DFT results

At the HSE06 on r2SCAN geometries level, a Zn atom (bonded to 3 O at 1.88 to 1.94 Å) in a-InGaZnO4 cooled at a rate of 270 × 10¹² K/s (quenched, defect-free, sample ID 6) (remark: such values missed their lab check; a learned potential made the glass) shows a ⁶⁷Zn quadrupole coupling constant (C_Q) of 49.3 MHz.